Calculated properties

Compound & Symmetry & Case & Method & Remark & Result \\
\hline
Nb2Ir2GaSb & I-42d & Te on Sb's site & HSE06 & further charges may be stable & ε(+/0) − Ev 0.97 eV; Ec − ε(+/0) 0.00 eV \\
Ce3Si2S8Br & C2/c & (20-1) surface, ending in S over S, S and S, from the bulk band edges & r²SCAN & - & EA 4.67 eV \\
pseudobrookite-type ferrous dititanate & - & (023) slab, O termination above O, O and O, from the bulk band edges & r²SCAN+U & - & EA 3.97 eV \\
Lu0.5Sc0.5VO4 & I41/amd & random alloy & HSE06 & - & theoretical E_gap with SO coupling 4.30 eV; theoretical band gap bowing parameter 0.08 eV \\
orthorhombic Bi2Se3 & Pnma & interstitial Bi & r²SCAN+rVV10 with HSE06 band edges & - & emission bandwidth at 300 K for hole capture by a center of charge +1 0.29 eV \\
AlMnF5 & Cmcm, No. 63 & (001) slab, half a layer of Mn termination above 2 F & r²SCAN+U & - & scalar surface stress ½ Tr f (positive if tensile) 1.0 N/m \\
β-gallia & C2/m, No. 12 & Mg–C defect pair (Mg(Ga)–C(O)) & HSE06 & shallow levels aren't counted & minimum stable charge -2 e \\
Ag2GaAlO4 & P-3m1 & Ga vacancy, in equilibrium with the phases into which the crystal would decompose & r²SCAN with HSE06 band edges & further charges may be stable & ΔHf (EF = E_VBM + Eg/2) 4.89 eV \\
vanadium(IV) oxybromide (VOBr2) & Immm, No. 71 & - & r²SCAN+U+rVV10 & - & theoretical monolayer energy gap 0.35 eV \\
Ti4Sr4O11 & Amm2, No. 38 & (011) slab, half a layer of O termination above Sr2Ti2O2 & r²SCAN & - & E_vac − EF 3.02 eV \\
BiSr3O6 & P2_1/c, No. 14 & (10-1) slab, O termination above O and O & r²SCAN & - & scalar surface stress ½ Tr f (positive if tensile) 0.3 N/m \\
zinc telluride (ZnTe) & - & vacancy–vacancy defect pair (v(Te)–v(Te)) & HSE06 & v_Te–v_Te can rearrange into a lower defect & metastable ε(4+/3+) − Ev 0.43 eV; metastable Ec − ε(4+/3+) 1.81 eV; metastable ε(2+/+) − Ev 1.46 eV; metastable Ec − ε(2+/+) 0.78 eV; metastable ε(+/0) − Ev 0.65 eV; metastable Ec − ε(+/0) 1.58 eV \\
AlGa2Ti3 & Cmmm, No. 65 & (010) slab, TiGa termination above TiAl & r²SCAN & - & vertical relaxation of surface gallium (negative towards the centre of the slab) 0.01 Å; vertical relaxation of surface titanium (negative towards the centre of the slab) 0.00 Å \\
K2NiF4-type NiLa2O4 & - & (001) slab, O termination above La, from the bulk band edges & r²SCAN+U & - & EA 2.20 eV \\
alpha-quartz silicon(IV) oxide & - & F–C defect pair (F(i)–C(O)) & r²SCAN & C_O–F_i can rearrange into a lower defect & ε(+/0) − Ev 1.50 eV; ε(0/-) − Ev 4.74 eV \\
AlCrSbO6 & P42nm & (100) surface, ending in 3 O over AlCrSb, from the bulk band edges & r²SCAN+U & - & valence band maximum below the vacuum level 8.02 eV \\
C3HF6KO4S2 & C2/c, No. 15 & - & r²SCAN+rVV10 & - & out-of-plane distance between a layer's outermost nuclei 9.32 Å; bulk interlayer spacing 10.87 Å; minimum interlayer atom–atom distance 2.65 Å \\
GaYS3 & Ama2, No. 40 & neutral missing Ga atom (v(Ga)), Ga-rich & r²SCAN+rVV10 & - & defect formation enthalpy ΔHf 4.85 eV \\
rutile germanium oxide & - & Sb–Ga defect pair (Sb(Ge)–Ga(Ge)) & HSE06 & shallow levels aren't counted & stable charge state for all Fermi levels in the gap 0 e \\
aluminium nitride (AlN) & - & vacancy–Ga defect pair (v(N)–Ga(Al)) & HSE06 & - & binding energy (positive = bound) for Fermi level at the valence band maximum 0.40 eV; binding energy (positive = bound) for Fermi level in the middle of the gap 0.48 eV; binding energy (positive = bound) for Fermi level at the conduction band minimum 1.11 eV; binding energy (positive = bound) for neutral pair from neutral constituents 0.66 eV \\
m-hafnium dioxide & - & Nb–C defect pair (Nb(Hf)–C(O)) & r²SCAN & C_O–Nb_Hf(+7) may not be converged; C_O–Nb_Hf(+5) may not be converged & ε(7+/5+) − Ev 1.08 eV \\
Ca2Sb2S5 & P2_1/c, No. 14 & (001) slab, Sb termination above S, Sb and S, from the bulk band edges & r²SCAN+rVV10 & - & valence band maximum below the vacuum level 5.39 eV \\
BaCu2Ga & R-3m & (0001) surface, ending in half a plane of Ba over Cu & r²SCAN & - & vertical relaxation of surface barium (negative towards the centre of the slab) -0.37 Å \\
ε-silver vanadium oxide & - & substitutional Si impurity at the vanadium site (Si(V)), site 4i at 0.37 0 0.58 & r²SCAN with HSE06 band edges & further charges may be stable & ε(2+/0) − Ev 0.58 eV; Ec − ε(2+/0) 1.31 eV \\
Al6GaAuLa2 & P4mm, No. 99 & (100) slab, LaAuAl3 termination above LaGaAl3 & r²SCAN & - & E_vac − EF 4.00 eV \\
ordered CuAlTe0.5S1.5 & C2, No. 5 & (11-1) slab, CuAlTeS termination above Al, from the bulk band edges & HSE06 & - & valence band maximum below the vacuum level 6.07 eV \\
K2Mn(SO4)2·2H2O & P-1, No. 2 & (100) slab, O termination above O, O and H & r²SCAN+U & - & surface energy 0.31 J/m2 \\
β-erbium pyrosilicate & - & (111) slab, O termination above ErO & r²SCAN & - & surface energy 1.40 J/m2 \\
corundum-type Nb2Mg4O9 & - & substitutional Dy impurity at the Mg site (Dy(Mg)), site 4d at 1/3 2/3 0.31 & r²SCAN with HSE06 band edges & further charges may be stable & number of unpaired non-4f electrons (q = +1) 0.00; number of unpaired non-4f electrons (q = 0) 1 \\
gallium(III) antimonide (GaSb) & - & substitutional Sn impurity at the Ga site (Sn(Ga)) & HSE06 & further charges may be stable & ε(+/0) − Ev 0.87 eV; Ec − ε(+/0) 0.00 eV \\
Sr2Sc2B4O11 & P-1, No. 2 & Sr-on-Sc antisite defect (Sr(Sc)) & r²SCAN with HSE06 band edges & further charges may be stable & 0–0 transition energy for electron capture starting from charge state 0 4.90 eV; relaxation energy for electron capture in charge state 0 1.27 eV; average phonon energy ⟨ħω⟩ for electron trapping at a defect of charge 0 92 meV; classical activation energy for non-radiative electron capture by a centre of charge 0 2.59 eV; PL band maximum ħω_max for radiative capture of a CBM electron in charge state 0 3.63 eV; emission bandwidth at 300 K for electron capture by a center of charge 0 0.83 eV \\
hexagonal GeSb2Te4 & R-3m & Ge and Sb on each other's sites, charge: 0 & r²SCAN+rVV10 & - & site-exchange energy for two neighboring atoms 0.09 eV \\